Computed values

Formula  Symmetry  Method  Remark  Energy of mixing from Hf2N2O and Zr2N2O in the Cm structure [meV/atom]
HfZr5N6O3  Cm  r2SCAN  doubtful: it includes the strain energy of another functional's geometry  4.268